With r2SCAN meta-GGA, we obtain for LaScW2C3 [Cm] a bare intraband plasma frequency ħω_p of 2.65 eV, a lowest bare plasma energy over all polarisations of 1.96 eV, a lowest plasmon frequency of 15.17 eV, a plasmonic quality factor −ε1/ε2 at 633 nm of 0.01, a solar absorptance of an opaque sample of 48 % and a visible light transmittance of a 10 nm film of 36 %. With r2SCAN meta-GGA, we obtain for ScHfNi₄Ga₂ [P6̄m2] a bare intraband plasma frequency ħω_p of 4.45 eV, a lowest bare plasma energy over all polarisations of 3.15 eV, a lowest plasmon frequency of 14.45 eV, a plasmonic quality factor −ε1/ε2 at 633 nm of 0.08, a solar absorptance of an opaque sample of 44 % and a visible light transmittance of a 10 nm film of 34 %. With r2SCAN meta-GGA, we obtain for Sc₆GeAs₂S₃ [C2/m] a bare intraband plasma frequency ħω_p of 4.25 eV, a lowest bare plasma energy over all polarisations of 4.19 eV, a lowest plasmon frequency of 18.09 eV, a solar absorptance of an opaque sample of 59 %, a visible light transmittance of a 10 nm film of 41 % and a spectral width of the indefinite-permittivity range of 0.00 eV. With r2SCAN meta-GGA, we obtain for Mg₁₄NiZn [P6̄m2] a bare intraband plasma frequency ħω_p of 5.33 eV, a lowest plasmon frequency of 11.32 eV, a plasmonic quality factor −ε1/ε2 at 633 nm of 1.7, a solar absorptance of an opaque sample of 17 %, a visible light transmittance of a 10 nm film of 17 % and a spectral width of the indefinite-permittivity range of 0.00 eV. With r2SCAN meta-GGA, we obtain for VB3 [Amm2] a bare intraband plasma frequency ħω_p of 4.09 eV, a lowest bare plasma energy over all polarisations of 3.26 eV, a plasmonic quality factor −ε1/ε2 at 633 nm of 0.05, a solar absorptance of an opaque sample of 40 %, a visible light transmittance of a 10 nm film of 25 % and a spectral width of the indefinite-permittivity range of 0.00 eV. Calculations on CaPd₂Bi₃ [Pmc2₁] with r2SCAN+rVV10 yield a bare intraband plasma frequency ħω_p of 3.00 eV, a lowest bare plasma energy over all polarisations of 2.49 eV, a lowest plasmon frequency of 12.24 eV, a plasmonic quality factor −ε1/ε2 at 633 nm of 0.32, a solar absorptance of an opaque sample of 38 % and a visible light transmittance of a 10 nm film of 24 %. With r2SCAN meta-GGA, we obtain for SrMgIn₂ [P4/mmm] a bare intraband plasma frequency ħω_p of 6.10 eV, a lowest bare plasma energy over all polarisations of 4.14 eV, a lowest plasmon frequency of 10.88 eV, a plasmonic quality factor −ε1/ε2 at 633 nm of 0.98, a solar absorptance of an opaque sample of 28 % and a visible light transmittance of a 10 nm film of 33 %. Calculations on BaAgInGe₂ [I4̄m2] with r2SCAN meta-GGA yield a bare intraband plasma frequency ħω_p of 2.95 eV, a lowest bare plasma energy over all polarisations of 2.89 eV, a lowest plasmon frequency of 11.75 eV, a solar absorptance of an opaque sample of 47 %, a visible light transmittance of a 10 nm film of 24 % and a spectral width of the indefinite-permittivity range of 0.00 eV.